{"formula": "SiCl2OCH3 surface species on a NbSi2(10-12) slab with silicon termination", "xc": "rev-vdW-DF2", "longest Si-Cl bond length in the adsorbate [Å]": 2.10}